{"formula": "unsupported ultrathin film of alpha-phase Al₂O₃ (corundum, R-3c) consisting of 8 cation layers parallel to (01-12)", "case": "indexed on a 4.8 × 4.8 × 13.0 Å cell, with 1 × (O replaced by NH) on each face per 24 Å² cell", "xc": "r²SCAN+rVV10", "remark": "not checked against measurements; sensitive to the arrangement of H; the k-mesh can miss a band edge", "average ionization potential of the two surfaces [eV]": 5.79, "electron affinity χ (two-surface average) [eV]": 1.56, "computed energy gap (counting any surface states) [eV]": 4.22}
{"formula": "B at the coincidence interface of Ir(111) with N-terminated TiN(111)", "case": "one solute atom per 1.02 nm², matched at 16:13 surface cells, rotated by 13.9°, TiN strained by 0.8% and 0.8%", "xc": "RPBE", "remark": "the same calculation in r2SCAN missed its lab check; an idealized interface, with no sites tried inside the TiN", "Rice-Wang change in cleavage work per impurity atom (negative when embrittling), impurity left on the TiN side of the cleaved interface [eV]": -0.76}
{"formula": "HfZrO4", "sg": "Cmmm", "case": "Zn on Zr's site", "xc": "DFT-HSE06", "closest zinc–oxygen distance, charge state +3 [Å]": 1.86, "Zn dopant offset from the lattice site at q = +3 [Å]": 1.48, "closest zinc–oxygen distance, charge state +2 [Å]": 1.88, "Zn dopant offset from the lattice site at q = +2 [Å]": 1.20, "closest zinc–oxygen distance, charge state -2 [Å]": 2.11, "Zn dopant offset from the lattice site at q = -2 [Å]": 0.02}
{"formula": "the fcc Cu(111) / D023 Al3Zr(114) junction", "case": "listed from the bottom up, matched at 22:2 surface cells, strained by up to 2.1%, each crystal's close-packed rows turned from the last one's by 7°", "xc": "RPBE", "remark": "the same calculation in r2SCAN missed its lab check; an idealized interface", "Cu/Al₃Zr work of adhesion, Cu lower and Al₃Zr upper [J m⁻²]": 2.12}